DFT results

[r²SCAN+rVV10] Na2LiNpI6 (R3, No. 146): energy above the convex hull = 37 meV atom⁻¹
[r²SCAN+rVV10 with HSE06 band edges] Al(111)/orthorhombic perovskite-type YAlO3(010): n-type Schottky barrier = 2.74 eV